With GGA-PBEsol, we obtain for Al4CuTi (#156) (remark: without LO-TO splitting) an ω_max(Γ) of 314 cm-1.

With PET-MAD-S 1.6 (machine-learned potential), we obtain for SnAlO3 (#162) an elastic stiffness constant C44 of 24.74 GPa, a Poisson's ratio (Hill) of 0.316, a polycrystalline P-wave velocity of 6.170 km/s, a vt (polycrystal) of 3.200 km/s and a Debye temperature from elastic constants of 443.2 K.

With SOGGA, we obtain for TiRhCu4 (F-43m) a volume of 12.2 Å^3/atom.

With PET-MAD-S 1.6 (machine-learned potential), we obtain for SrPt3Tl2 (P6/mmm) a heat of formation of -0.41 eV atom⁻¹.

Calculations on Ni2CuCo (#10) with GGA-PBEsol yield a net spin moment of 0.65 Bohr magnetons per atom.

With vdW-DF-cx, we obtain for Pb2Tl2S3 (#12) (remark: doubtful: the gap is so narrow that the bands may be inverted) a conduction-band effective mass of 0.18 m_0.

Calculations on Y2Si3Ge (#20) with GGA-PBEsol yield a B0 of 88 GPa.

Calculations on CdKP (#129) with PET-OMat-S+D3(BJ) (machine-learned potential) yield a min. optical phonon freq. at Γ (imag. as negative) of 91.12 cm-1, a directionally averaged lattice thermal conductivity κL at 300 K of 2.671 W/mK, a κL (⊥ c, 300 K) of 3.191 W/mK, a lattice thermal conductivity in the c direction at 300 K of 1.630 W/mK and a directionally averaged lattice thermal conductivity at 300 K without isotope scattering of 2.698 W/mK.

Calculations on zinc metasilicate (#161) with GW (G0W0 from r2SCAN) yield a calculated VBM–CBM gap of 6.40 eV.

With HSE06 hybrid DFT, we obtain for Sn2Cu5 (#123) (same cell size and shape as Pt5Sn2) a density of electronic states g(E) within roughly 0.2 eV on either side of the Fermi level of 0.266 states/eV per atom.

Calculations on CuPd2Hf (#123) with HSE12s yield a calculated VBM–CBM gap of 0.00 eV.

With DFT-LDA, we obtain for C2BiO3 (C2/m) a conduction-band effective mass of 1.43 m_0.

With PET-MAD-S 1.6 (machine-learned potential), we obtain for B3As2Sb (#44) a heat of formation of 0.07 eV atom⁻¹.

With r2SCAN+rVV10, we obtain for cubic MoPbO3 a calculated VBM–CBM gap of 0.00 eV.

Calculations on Al5Ni2Ru3 (#10) with GGA-PBEsol yield a resistivity ρ at 300 K of 6.7 micro-ohm cm.

Calculations on stannite Ag2ZnSiSe4 (I-42m) with GGA-PBEsol yield a calculated direct gap Eg,dir of 0.348 eV.